Computed values

Compound  Symmetry  Theory  Magnitude of ΔV per incorporated H atom [Å^3]
LuNi4B  No. 191  r2SCAN  2.1